First-principles data

According to r2SCAN, tetragonal intermetallic BaMg$_{2}$Ir$_{2}$ [I4/mmm] has a formation energy of -0.28 eV/atom.
According to r2SCAN, orthorhombic K$_{2}$CoMnS$_{4}$ (potassium cobalt manganese sulfide) [C222] has a formation energy of -0.94 eV/atom.
At the HSE06 level, monoclinic Ba$_{2}$LaNbO$_{6}$ (barium lanthanum niobium oxide) [P2$_{1}$/c] shows a formation energy of -3.11 eV/atom.
At the r2SCAN level, BaCu2O3 [I41/amd] shows a formation energy of -1.46 eV/atom.
At the r2SCAN level, rhombohedral HfTiCN [R3m] shows a formation energy of -1.49 eV/atom.
According to vdW-DF3-opt2, orthorhombic K$_{2}$NaAlP$_{2}$ (potassium sodium aluminum phosphide) [Ibam] has a formation energy of -0.61 eV/atom.
According to r²SCAN+rVV10, cubic Cs$_{2}$CuIr(CN)$_{6}$ [Fm$\bar{3}$m] has a formation energy of -0.11 eV/atom.
At the PBE level, orthorhombic Na$_{2}$CdZnSb$_{2}$ (sodium cadmium zinc antimonide) [Pmc2$_{1}$] shows a formation energy of -0.33 eV/atom.